First-principles data

At the r²SCAN+rVV10 level, GaEt3 adsorbed on Si(111), with one Cl on each top Si atom (coverage 0.87 per nm², intact) shows a slab deformation energy of 0.00 eV, a deformation energy of the adsorbate of 0.00 eV, an interaction energy between the distorted adsorbate and distorted surface of -0.52 eV and a nonlocal dispersion component of E_ads of -0.38 eV. According to r²SCAN, chlorine substituted on a Si site at the CSL interface between C54-type TiSi2(001) and bcc Ta(110) (substituting on the most compressed Si site, one solute atom per 1.18 nm², matched at 6:15 surface cells, rotated by 10.7°, Ta strained by 1.6% and 0.2%, with a the shortest axis and c the longest) (remark: not checked against measurements; an idealized interface, with no sites tried inside the Ta) has a solute segregation energy, referenced to a substitutional site in bulk TiSi2 (negative values favour segregation) of -0.30 eV. At the harmonic transition-state theory on rev-vdW-DF2 level, the reaction TiCpCl3* → TiCl3* + (Cp)* on Si-terminated C54-TiSi2(111) precovered with 3.3 (Cp) per nm² (1.82 nm² cell) (remark: this method missed its lab check on clean surfaces' barriers; only an estimate, as no saddle converged; may be too fast, as any rise to the separated fragments isn't counted) shows a base-10 logarithm of the forward reaction rate constant in s⁻¹ at 200 °C of -13.1, a base-10 logarithm of the forward reaction rate constant in s⁻¹ at 300 °C of -8.4, a base-10 logarithm of the forward reaction rate constant in s⁻¹ at 400 °C of -5.0 and a log₁₀ of the reaction probability per gas-surface collision at 300 °C, without blocking by the layer of -20.4. According to r²SCAN + harmonic transition-state theory, migration of the Cl interstitial in V2AlC (space group P6_3/mmc, #194) (along the fastest axis, which lies in the (001) plane, Cl2 pressure of 1 bar, dilute-solution approximation, ignoring compound phases) (remark: not checked against measurements; one saddle of the network is mostly a move of host atoms, with an assumed prefactor) has a common logarithm of the permeability coefficient in atoms per metre per second at 100 °C of -52.3, a common logarithm of the permeability coefficient in atoms per metre per second at 400 °C of -21.3 and a common logarithm of the permeability coefficient in atoms per metre per second at 800 °C of -6.8. At the rev-vdW-DF2 level, the band of the antisymmetric Ir-N stretch of NH2 bonded to two Ir (2 modes per cell) at the reacting site after the step N2H4 → NH2* + NH2* (N2H4 dissociates at its N-N bond) on bare Ir(111) surface (1.0 nm² surface cell) (remark: the product may have lower forms) shows a ⟨d⟩ of the stretching bonds of 2.101 Å. At the HSE level, Zn_Hf near the a-HfO2/a-In3GaZn2O8 interface (layer: amorphous HfO2, distance from interface 2: 1.7 Å, bonded atoms: 6 O) (remark: one site in one model) shows a total spin magnetic moment (q = +2) of 0.00 μB, a Zn–O bond length, the shortest bond of the Zn atom, in charge state +2 of 1.919 Å and a partial charge of the zinc atom from intrinsic atomic orbitals, charge state +2 of 1.52 e. According to HSE06 on r²SCAN geometries, an In atom (neighbours O at 2.14, 2.16, 2.25 and 2.27 Å; nearest metal Ga at 3.06 Å; 2.02 Å from the defect) with the most spin in its sphere at an O vacancy with one H 3.7 Å away (charge 0; as H on metal; the missing O was bonded to 2 In and 1 Ga; the metals nearest to the vacant site are In at 2.0 Å, Zn at 2.2 Å, Zn at 2.6 Å, Zn at 2.7 Å and Ga at 2.9 Å) in amorphous InGaZnO4 (cooled at 270 K/ps) (remark: not checked against measurements; a learned potential made the glass; it may ionize in a larger cell; this method's Ga and In couplings were 30 to 70% too small in two measured radicals; the isotropic part lacks core polarization) has a ¹¹⁵In hyperfine tensor average (Axx + Ayy + Azz)/3 of 6331 MHz, a smallest-magnitude principal value of the ¹¹⁵In hyperfine tensor of 6258 MHz, a middle eigenvalue of the In-115 hyperfine matrix (ordered by magnitude) of 6261 MHz and a ¹¹⁵In hyperfine interaction along the principal axis of strongest coupling of 6473 MHz. At the LAK on r²SCAN geometries level, an O atom (bonded to 3 Ga at 1.85 to 1.87 Å) in a-GaZnO (Ga:Zn = 5:1) (no defects, quench #8) (remark: such values missed their lab check; a learned potential made the glass) shows a ¹⁷O quadrupolar coupling constant C_Q of 5.54 MHz. At the r²SCAN+rVV10 level, a zero-bias junction of w-AlN(0001) with Ti-terminated TiN(111) on both sides (8 cation planes thick, rock-salt TiN strained to fit the film, abrupt single-domain model, with 1/3 N removed for each outermost cation at its top interface, polarized away from the top interface) (remark: the same calculation in HSE06 missed its lab check) shows an n-type Schottky barrier with polarisation pointing away from the interface of 1.21 eV, an electron Schottky barrier height with polarization pointing toward the interface of 2.48 eV, a p-type Schottky barrier with polarisation pointing away from the interface of 3.76 eV and a hole injection barrier at the electrode to which the polarization points of 2.48 eV. According to r²SCAN, brittle cleavage on a (111) plane containing an interstitial hydrogen layer in Al (space group Fm-3m, #225) (hydrogen sheet concentration 7.26/nm², equivalent to 1 in every 2 primitive planar cells, neutral supercell, to be split at an interlayer distance of 2.30 Å, H in the still intact crystal) (remark: estimated from the stress that remains) has a dilation normal to the plane of the sheet of 0.29 Å. At the DD-r²SCAN level, a Va_C-Ge_Si pair in 4H-SiC (on the hexagonal site of Si and the quasi-cubic site of C, magnetic moment 0 μB at charge 0 and 1 μB at charge -1, metastable configuration at charge -1) (remark: such barriers missed their lab check, and real ones can be far lower) shows an electron capture barrier from Marcus theory (initial charge state 0) of 0.01 eV and a non-radiative hole-capture barrier by Marcus theory, starting from charge state -1 of 2.13 eV. Experimentally, Mo2C (phase not stated) has a work function of 4.74 eV. At the r²SCAN level, a (001) slab of Mo2C (space group Pbcn, #60) (ζ-Fe2N-type structure, axes a < c < b, 15.6 Å slab, relaxed in the 1×1 cell, a cut that shares one atomic plane's atoms between the two sides, with C outermost on both sides) shows a WF of 5.05 eV. According to r²SCAN with half a core hole, an O atom (neighbours Ga at 1.88 Å (which has 5 O), Zn at 2.04 Å (4 O), In at 2.18 Å (4 O), In at 2.25 Å (6 O); 2.43 Å from the defect) at an O vacancy (charge +2; the missing O was bonded to 2 In and 1 Zn; nearest metals In at 1.7 Å, In at 2.4 Å, Zn at 2.8 Å, Ga at 3.1 Å and Zn at 3.5 Å) in amorphous multicomponent oxide with In, Ga and Zn cations in a mole ratio of 2:1:2 (remark: such values missed their lab check; a learned potential made the glass) has an O K-edge absorption onset shift relative to the same atom without the defect of -0.72 eV and an O K-edge absorption centroid shift relative to the same atom without the defect of -0.34 eV. According to ωB97M-V/SMD//B3LYP-D4, the aqueous cleavage of the Ga-O bond of Ga(OH)2(H2O)-OZn(OH)(H2O)2 (a cluster model of an oxide of In, Ga, Zn or Sn, such as IGZO or ITO) by HCl (3 further explicit waters, etchant at 1 mol/L, its parts already together, an alternative to the lowest path found, a path on which the metal first binds the new group) (remark: this method missed its lab check; the metal has fewer neighbors than in many solids, so may react far more easily than its film; the metal may hold too few waters; ωB97M-V's barriers on metals are below measured ones; forms with a further bridge, which can be much lower, were left out) has a Gibbs free energy barrier at 25 °C (largest rise from the reactants or any preceding minimum) of 56.8 kJ/mol. At the HSE level, an interstitial H atom located within the sheet of suspended monolayer GaSe (remark: such sites, shapes and spins missed their lab check) shows a net spin magnetic moment (q = -1) of 0.0 μB, a d(H–Ga) to the nearest neighbour at q = -1 of 1.72 Å and a Bader charge of the H atom in charge state -1 of -0.50 e. At the HSE06-D3(BJ)//r²SCAN+rVV10 level, the reaction GeCl4(g) + H* → GeCl3* + HCl(g) (exchange with a surface group; the two bonds swap partners) at a surface Ge atom next to Si on H-covered Si(001)-2×1 (2.36 nm² cell) (remark: not checked against measurements) shows an energy of adsorption of the unreacted species (exothermic taken as negative) of -0.47 eV and a reaction energy after byproduct desorption, relative to the separated reactants of -0.66 eV. At the LAK on r²SCAN geometries level, a Zn atom (with a share of the trapped electrons; neighbours O at 1.93 and 2.00 Å; nearest metal Zn at 2.55 Å; 1.6 Å from the defect) at an O vacancy holding one H (charge -1; as H on metal; the missing O was bonded to 4 Zn; nearest metals Zn at 1.6 Å, Zn at 1.6 Å, Zn at 1.8 Å, Zn at 2.1 Å and Zn at 3.3 Å) in amorphous In-Zn oxide (In:Zn = 1:2) (remark: such values missed their lab check; a learned potential made the glass; it may ionize in a larger cell; metals trap two of the electrons, and in HSE06 such forms are almost never as stable as charge +1) shows an electric quadrupole interaction constant C_Q(⁶⁷Zn) of 38.0 MHz and an EFG asymmetry parameter η of 0.34. According to harmonic transition-state theory on optB88-vdW//rev-vdW-DF2, the elementary step CH3CH(CH3)OH* → CH3CH(CH3)O* + H* on (CH3)3CN-covered Mo(110) with 2.9 preadsorbed (CH3)3CN per nm² (supercell area of 1.75 nm²) (remark: the same calculation in rev-vdW-DF2 missed its lab check on clean surfaces' barriers; any barrier to entering the layer is left out; may be too fast, as any rise to the separated fragments isn't counted) has a log₁₀ of the reaction probability per gas-surface collision at 300 °C, without blocking by the layer of -0.7. According to harmonic transition-state theory on optB88-vdW//rev-vdW-DF2, the SiH4* → SiH3* + H* reaction on CO-precovered (6.2 CO/nm²) RuSi(110) of CsCl type with Ru/Si termination (supercell area of 0.97 nm²) (remark: the same calculation in rev-vdW-DF2 missed its lab check on clean surfaces' barriers) has a log10 of the reverse rate constant in s⁻¹ at 300 °C, per site at unit coverages of 4.7 and a log₁₀ of the reaction probability per gas-surface collision at 300 °C, without blocking by the layer of -1.8. At the r²SCAN+rVV10 level, an unsupported (101) nanosheet comprising 8 cationic layers of orthorhombic Pca21-HfO2 ([001] polar axis, added O coverage of 1 per 36 Å² on each face, bound as peroxide) (remark: the same calculation in HSE06 missed its lab check; it may have no barrier to the lower form; only metastable; the k-mesh can miss a band edge) shows an ionisation energy I from bulk Ev at the surface with positive bound charge of 6.14 eV. At the transition-state theory with Eckart tunneling on ωB97M-V//ωB97X-D3(BJ) level, the bimolecular gas-phase exchange HfF4 + SiCl4 → HfClF3 + SiCl3F (remark: not checked against measurements; part of the path wasn't followed, so the barrier may be higher) shows a log10 P_rxn (per collision, T = 100 °C, high-pressure limit) of -10.9, a log10 P_rxn (per collision, T = 200 °C, high-pressure limit) of -9.7, a log10 P_rxn (per collision, T = 300 °C, high-pressure limit) of -8.9 and a log10 P_rxn (per collision, T = 400 °C, high-pressure limit) of -8.3. At the r²SCAN level, an additional O atom in a-W50Si20N30 (single cell, lowest-energy site, W neighbors at 1.94, 1.96 and 2.01 Å, no ZPE) (remark: not checked against measurements; a learned potential made the glass) shows an incorporation energy per atom at the most stable site (triplet O2 gas reference) of -2.94 eV. According to r²SCAN+rVV10, BCl3 adsorbed on hydroxylated m-ZrO2(001), 7.5 bridging OH nm⁻² (intact molecule, surface coverage 0.93 nm^-2) has a Q_Bader(adsorbate), net of 0.06 e and a shift in the local vacuum level above the surface upon adsorption of 0.72 eV. At the r²SCAN+rVV10 level, the reaction Si-N + HCl → Si-Cl + H-N of one molecule with one Si-N bond in Si46N32C26H28 model of a-SiCN:H at 21 at% H (at one 1.79 Å bond picked for a low product, with the attacked Si bonded to 1 H and 3 N, and the leaving N to 3 Si at angles of 89° and 120° to the bond, before the molecule comes) (remark: the glass is a bond-switching model) shows a net Bader charge of the silicon atom under attack of 2.97 e and a Bader charge of the leaving nitrogen of -2.31 e.